Calculated properties

formula & symmetry & functional & remark & energy of mixing from Ba3V2O8 and Sr3V2O8 in the R-3m structure [meV/atom] \\
\hline
rhombohedral Ba$_2$SrV$_2$O$_8$ (barium strontium vanadium oxide) & R-3m & revTPSS & doubtful: the cell and its end members may not have kept one structure & 14.98 \\